Task: estimate the r2SCAN result for Mn substituting for Mo at the coincidence interface of tetragonal MoSi2(110) with O-terminated α-quartz SiO2(0001) (most stable site, one solute atom per 1.59 nm², matched at 9:7 surface cells, rotated by 19°, SiO2 strained by 4.4% and 4%) (remark: an idealized interface, with no sites tried inside the SiO2; the partner has distorted).
Answer: shortest Mn-Si distance from the solute 2.51 Å, shortest Mn-O distance from the solute 2.61 Å, shortest Mn-Mo distance from the solute 2.69 Å, Bader charge of solute Mn 0.65 e, Hirshfeld magnetic moment of the Mn solute 3.57 μ_B and site volume of the Mn solute from Voronoi tessellation 16.7 Å3